DFT results

formula & symmetry & theory & result \\
\hline
Fe6Si5 & C2/m & DFT (r2SCAN) & volume 11.7 Å³ per atom \\
Sc5Ir4Au & P4/mmm & DFT (r2SCAN) & volume-specific absorption cross-section σ_abs/V of a small sphere in H₂O (400–700 nm) 23 μm²/μm³; volume-specific absorption cross-section σ_abs/V of a small sphere in H₂O (700–1350 nm) 3.9 μm²/μm³ \\